Measurements on CaC2 (tetragonal, I4/mmm) find a formation enthalpy of -14.1 kcal/mol, or -0.204 eV/atom. At the PET-OMat-S (machine-learned potential) level, CaC2-III (space group C2/m) shows a ΔEf of -0.08 eV atom⁻¹.